{"compound": "C2Ge17Si", "space_group": "Cm", "system": "near pair", "method": "r2SCAN meta-GGA", "closest separation of the Si atom pair [Å]": 2.349}